Mg4Ni4RuRh3In4(221) (P-43m) (without spin polarization) was studied in r²SCAN, where its γ_surf equals 1.64 J/m2.